Calculations on NiTeO2 [R-3m] with r2SCAN+U yield a theoretical E_g^SOC of 0.00 eV.

Calculations on C14H24N6Rb2 [P-1] with r2SCAN+rVV10 yield a ratio of bulk to shear moduli (K/G) of 2.01, a longitudinal elastic wave velocity (v_l) of 3.82 km s⁻¹, a speed of sound (transverse waves) of 2.09 km s⁻¹, a mean sound velocity v_m of 2.33 km s⁻¹, a Debye temperature θ_D of 336 K and a minimum lattice thermal conductivity κ_min of 1.0 W/m-K.

With DFT (r2SCAN), we obtain for barium rhodium platinum antimonide (Ba2Rh3PtSb4) [P-4m2] a shortest Rh–Sb distance of 2.67 Å, a shortest Pt–Sb distance of 2.70 Å and a shortest Ba–Rh distance of 3.53 Å.

With DFT (r2SCAN), we obtain for intermetallic SrPt4Ga6 [P-6m2] a G of 39.2 GPa, a Young's modulus of elasticity of 107 GPa, a Poisson's coefficient ν of 0.36, a mass per unit volume of 11.2 g/cm^3, an inverse volume compressibility of 132 GPa and an elastic anisotropy (universal index) of 0.45.

With r2SCAN shifted to the HSE06 gap, we obtain for Rb3(AsF6)Cl2 [C2/m] a direct-transition absorption onset at α = 1 × 10⁴ cm⁻¹ of 5.15 eV, a theoretical absorption onset relative to the band gap of 0.19 eV, a direct-transition absorption onset at α = 10 × 10⁴ cm⁻¹ of 8.19 eV, a direct absorption coefficient at 589 nm of 0.00 per μm and an ideal solar cell efficiency for a 0.5 μm thick absorber with direct absorption only of 0.0 %.

With hybrid DFT (HSE06), we obtain for ordered In0.5Ga0.5S [C2/c] a theoretical VBM–CBM gap of 0.96 eV.

Calculations on lanthanum silver tin selenide (LaAg2SnSe4) [P2/m] with r2SCAN+rVV10 yield a principal component of the electric field gradient at the lanthanum site of 4.52 ×10²¹ V/m², an EFG asymmetry (La) of 0.23, a La quadrupolar coupling magnitude of 22.5 MHz, a highest-frequency La NQR line of 4.80 MHz, a principal component of the electric field gradient at the tin site of -2.21 ×10²¹ V/m² and an EFG asymmetry (Sn) of 0.77.

Calculations on intermetallic Sr3CaRh [Ima2] with DFT (r2SCAN) yield an interband ε_2 at 3 eV of 4.9 and an interband ε_2 at 5 eV of 1.7.

With r2SCAN+rVV10, we obtain for NaCaB5O6(OH)6·5H2O [P-1] a valence band effective density of states N_v at 300 K of 1.1e+21 cm⁻³ and an energy separation between the two highest valence bands of 0.02 eV.

With DFT (r2SCAN), we obtain for calcium germanide (Ca3Ge) [Cmcm] a mean Bader atomic volume of calcium of 21.6 Å3 and a mean Bader atomic volume of germanium of 54.4 Å3.

With DFT (r2SCAN), we obtain for yttrium platinum silicide (Y2PtSi3) [Imm2] a formation energy of -1.03 eV atom⁻¹.

With DFT (r2SCAN), we obtain for Ca2Ir4Ge3Si [P-4m2] an interband ε_2 at 0.5 eV of 57, an interband ε_2 at 0.75 eV of 45, an interband ε_2 at 1 eV of 37, an interband ε_2 at 1.25 eV of 29, an interband ε_2 at 1.5 eV of 25 and an interband ε_2 at 2 eV of 15.

Calculations on MgIn2 [C2/m] with DFT (r2SCAN) yield a formation energy of -0.05 eV atom⁻¹.

With DFT (r2SCAN), we obtain for Y2Ni3PtP4 [P-4m2] an occupation n_3p per P atom of 3.7 and a band center ε_3p − E_F of occupied P states of -5.07 eV.

With hybrid DFT (HSE06), we obtain for Mn3(PO4)2 [P-1] a size of the largest magnetic moment inside any manganese atomic sphere of 4.22 μ_B.

Calculations on intermetallic Zr3NbBi [C2/m] with DFT (r2SCAN) yield a product of resistivity and electron mean free path along the least favourable axis of 34.4 ×10⁻¹⁶ Ω m².